Calculated properties

Formula; Space group; System; Functional; Remark; Computed gap between filled and empty levels [eV]
AlGa3In2Sb6; #115; Ge_{Sb} (site 1 of 3), on 1 of 12 sublattice sites; rev-vdW-DF2; -; 0.000
Zr6CI12; R-3; neutral I vacancy (2-fold site), 38-atom cell; r2SCAN+rVV10; -; 0.359
Al3Ga4P7; #119; Si_{P} (site 3 of 4), with 14.3% silicon; HSE06; -; 0.000
Th2S3-type titanium(III) oxide; -; Hf_{Ti} (site 2 of 2), on 1 of 16 sublattice sites; GFN1-xTB (tight binding); -; 0.043
AgCuHgSiSe4; I-4; Zn substituting for Hg, 1 in 4; PBEsol; -; 0.000
Ca2HgSn; #225; Cd_{Hg}, on 1 of 8 sublattice sites; HSE06; -; 0.000
β-mercury sulfide; -; Zr_{Hg}, on 1 of 16 sublattice sites; PBEsol; -; 0.000
CrMnO4; #63; Fe_{Cr}, on 1 of 6 sublattice sites; r2SCAN+rVV10; not the ground state; 0.000